Simulation summary

We ran r2SCAN with HSE06 band edges on interstitial H in BaSrAg2Te2F2 [P4mm] and found that its transition level above valence band (+1/-1) is 1.14 eV and its transition level below conduction band (+1/-1) is 1.14 eV.

When the (V_{As}–V_{Ga}) defect complex in ZB gallium arsenide is calculated with HSE06, the transition level above valence band (+1/0) is 0.07 eV, the transition level below conduction band (+1/0) is 1.27 eV, the transition level above valence band (0/-2) is 0.75 eV and the transition level below conduction band (0/-2) is 0.60 eV.